{"formula": "CuIn2Se4", "sg": "Fd-3m, No. 227", "case": "(210)-oriented surface", "xc": "r²SCAN+rVV10", "surface energy σ [J/m2]": 0.46}